Computed values

Pt4 Rh1 [I4/m], in the unit cell of Co$_{4}$Rh / optPBE-vdW / N(E) within ~0.2 eV of E$_{F}$ 1.303 states/eV per atom
Au1 Mg1 Ru1 Ta1 [F$\bar{4}$3m] / PBEsol / N(E) within ~0.2 eV of E$_{F}$ 0.797 states/eV per atom / average Fermi velocity 3.589 10⁵ m/s
Ag1 Ti2 [I4/mmm], -0.75% axial strain in the [100] direction / WC / N(E) within ~0.2 eV of E$_{F}$ 0.765 states/eV per atom / average Fermi velocity 3.136 10⁵ m/s
RuPtCu2Al2 [Fmm2] / BLYP / N(E) within ~0.2 eV of E$_{F}$ 0.530 states/eV per atom
Ge1 Ni1 Ti1 [P$\bar{6}$2m], +1.6% isotropic strain within the (10$\bar{1}$0) plane / r2SCAN / N(E) within ~0.2 eV of E$_{F}$ 0.620 states/eV per atom / strain energy 5.696 meV atom⁻¹ / ⟨σ$_{∥}$⟩ (tension positive) 4.256 GPa
MnFeZrGe2 [I-4m2] / r2SCAN / N(E) within ~0.2 eV of E$_{F}$ 0.478 states/eV per atom / spin polarization near the Fermi level 36.76 % / largest atomic spin magnetic moment 2.916 Bohr magnetons
B1 Ta1 [Fm$\bar{3}$m], in the unit cell of TaC / TPSS / N(E) within ~0.2 eV of E$_{F}$ 0.172 states/eV per atom / average Fermi velocity 6.693 10⁵ m/s
TaNi6Ga [P4/mmm] / PBEsol / N(E) within ~0.2 eV of E$_{F}$ 0.211 states/eV per atom
Rh2FeSe6 [C2/m] / r2SCAN (remark: doubtful: the average over energy may be far from the value at the Fermi level itself, and can even change the other way) / N(E) within ~0.2 eV of E$_{F}$ 0.251 states/eV per atom
Co6 Ge1 Zn1 [P4/mmm], spin-restricted / LDA / N(E) within ~0.2 eV of E$_{F}$ 2.242 states/eV per atom
AgAu2Pb [Cmc21], -0.75% biaxial strain in the (100) plane / PBEsol (remark: doubtful) / N(E) within ~0.2 eV of E$_{F}$ 0.373 states/eV per atom
Ag7 Zn3 [C2/m], -3% isotropic strain within the (001) plane / r2SCAN+D4 / N(E) within ~0.2 eV of E$_{F}$ 0.233 states/eV per atom / strain energy 10.44 meV atom⁻¹ / ⟨σ$_{∥}$⟩ (tension positive) -3.360 GPa